Calculated properties

| Compound | Space group | Case | Method | Remark | Result |
|---|---|---|---|---|---|
| intermetallic TiMo2Pt | P42/mmc, no. 131 | - | LDA | - | average DOS within approximately ±0.2 eV of the Fermi level 1.265 states/eV per atom |
| cesium strontium lead selenide (Cs2SrPb2Se4) | C2/m, no. 12 | biaxial ε_∥ = -1%, (001) plane | HSE06 | - | theoretical lowest direct bandgap 1.715 eV; strain energy per atom 0.937 meV/atom; average in-plane stress (tensile positive) -0.408 GPa |
| intermetallic Ta3Nb2Bi | Cmmm, no. 65 | - | SevenNet-l3i5 (machine-learned potential) | doubtful: it relaxed to a cell whose proportions differ from the given one's by over 8% | average volume per atom 19 Å³ per atom |
| PdSe2 | Pbca | +2% uniaxial strain along [100], other dimensions held | optB86b-vdW | - | strain energy per atom 2.707 meV/atom; σ (uniaxial, tension positive) 2.135 GPa |